Simulation summary

[GGA-PBEsol] SrNiMnGe2 (I-4m2): volume = 17.9 Å3/atom
[HSE] LuPd3Au intermetallic (P-1, #2): average DOS within approximately ±0.4 eV of the Fermi level = 0.380 states/eV per atom